DFT results

[r2SCAN+U+rVV10] CsBaFe2Cl8 [C2/m]: mean atomic volume = 31 Å³ per atom